gaseous CH2ClI, name: chloroiodomethane by ωB97X-D3(BJ) => ZPE correction 0.783 eV, ω<sub>min</sub> (harmonic) 200 cm⁻¹, highest normal-mode frequency (harmonic) 3234 cm⁻¹
GaN(0001), with OH on three in four of the top Ga atoms and H2O on the rest, after adsorbing 1.0 HF per nm², 1.05 nm² cell by RPBE//r2SCAN+rVV10 (remark: the polar slab has an unscreened field; the starting surface has a lower form) => vacuum potential energy step change from the unmodified surface, relative to the deep-slab potential 0.10 eV
gas-phase bond fission of AsOF<sub>2</sub> yielding AsOF + F by B2GP-PLYP-D3(BJ)//ωB97X-D3(BJ) (remark: not checked against measurements) => bond dissociation energy D_0 2.19 eV
amorphous In-Ga-Zn oxide (In:Ga:Zn = 1:1:4), O atom (bonded to 1 Ga and 3 Zn; 2.67 Å from the defect) at an O vacancy (charge +2; the missing O was bonded to 1 In and 3 Zn; nearest metals Zn at 2.4 Å, Zn at 2.4 Å, Zn at 2.4 Å, In at 2.6 Å and Zn at 3.1 Å) by LAK on r2SCAN geometries (remark: such values missed their lab check; a learned potential made the glass; includes a lasting rearrangement of the glass) => ¹⁷O quadrupolar coupling constant C_Q 1.50 MHz
clean Mo(110) surface, MoCl5 adsorbed on a full inhibitor layer of trichloro(propyl)silane (bound by Si(nPr)Cl3 → SiC3H7* + 3 Cl*; 2.0 per nm²), supercell area of 1.54 nm² by r2SCAN+rVV10 (remark: the inhibitors move aside, over an unknown barrier) => d(Cl_ads–Mo_surf), shortest 2.47 Å, z(Mo, precursor) − z(top heavy atom, undisturbed layer) -2.2 Å, Q<sub>Bader</sub>(adsorbate) -1.33 e
beta-N<sub>4</sub>Si<sub>3</sub> [#176], phosphorus atom occupying a silicon lattice site, charge +1, Cs symmetry, atom: the defect's P, with 4 N as neighbours by HSE06 at r2SCAN's lattice => Einstein frequency along the stiffest axis (all other atoms fixed) 649 cm⁻¹
loss of one H atom from adsorbed AlHI to the Al/Sc-terminated Al<sub>3</sub>Sc(111) surface, leaving AlI* and H* by optB88-vdW//rev-vdW-DF2 (remark: this method puts whole depositions too far uphill) => Δ<sub>r</sub>E for separately adsorbed species -0.11 eV
isolated slab with 6 metal-atom layers built from bulk P21/c HfO<sub>2</sub> in the (001) orientation, H<sub>2</sub>O uptake: 4 per 26 Å² per face by r2SCAN+rVV10 (remark: not checked against measurements) => deviation of the cation interplanar spacing d_1,2 from its bulk value (planes indexed from the surface, averaged over the two film surfaces) 0.8 %, deviation of the cation interplanar spacing d_2,3 from its bulk value (planes indexed from the surface, averaged over the two film surfaces) 0.0 %, deviation of the cation interplanar spacing d_3,4 from its bulk value (planes indexed from the surface, averaged over the two film surfaces) 0.1 %
amorphous In-Ga-O with In:Ga = 1:1, O atom (neighbours Ga at 1.89 Å (which has 4 O), In at 2.08 Å (4 O), In at 2.18 Å (5 O); 2.12 Å from the defect) at an O vacancy (charge +2; the missing O was bonded to 2 In and 1 Ga; nearest metals In at 2.2 Å, In at 2.4 Å, Ga at 2.8 Å, Ga at 3.1 Å and Ga at 3.4 Å), broadening width 1 eV, energies corrected to reproduce the experimental peak in ZnO by r2SCAN with half a core hole (remark: such values missed their lab check; a learned potential made the glass; includes a lasting rearrangement of the glass) => leading-edge position of the O K-edge XAS at σ<sub>abs</sub> = 0.25 Mb 531.34 eV, centre of gravity of the oxygen K-edge X-ray absorption spectrum over 528–548 eV 538.58 eV, X-ray absorption peak energy E<sub>p</sub> (O K edge, 1st of 6 peaks) 533.4 eV, O K-edge XAS peak position (peak 2 of 6) 535.2 eV, E<sub>peak</sub> (O K-edge absorption, peak 3 of 6) 537.3 eV, position of the 4th of 6 absorption peaks at the O K edge 540.2 eV
underdense amorphous InGaZnO<sub>4</sub> of density 5.24 g/cm³, O atom (neighbours Ga at 1.83 Å (which has 4 O), In at 1.99 Å (4 O), Zn at 2.04 Å (4 O); 2.85 Å from the defect) at an O vacancy (charge 0; the missing O was bonded to 2 In and 1 Zn; nearest metals In at 1.8 Å, Zn at 2.1 Å, In at 2.5 Å, Ga at 3.1 Å and Ga at 3.6 Å) by HSE06 ΔSCF on r2SCAN geometries (remark: not checked against measurements; a learned potential made the glass) => O 1s core-level shift (CLS) from the mean O binding energy in the pristine film -0.13 eV
aqueous half-reaction [RuO(H2O)5]²⁺ + e⁻ ⇌ [Ru(OH)2(H2O)4]⁺ by r2SCAN-D4/SMD//B3LYP-D4 with no outer waters and a literature proton hydration energy (remark: the same calculation in ωB97M-V/SMD missed its lab check; the method's mean absolute error on like measurements is 0.26 V) => standard electrode potential vs SHE 0.73 V
sublimation 1/2 Al2(NEt2)2(tBu)2H2(s) → AlC8H20N(g), molecular solid, space group: P21/c, formula units per primitive cell: 2, packing: hypothetical, from the Ga analog by r2SCAN-D4//rev-vdW-DF2 (remark: the same calculation in rev-vdW-DF2 missed its lab check on differences between like compounds) => static sublimation energy without vibrational contributions 176.4 kJ/mol, ΔH<sub>sub</sub>(298 K) estimated as ΔE<sub>static</sub> − 2RT 171.5 kJ/mol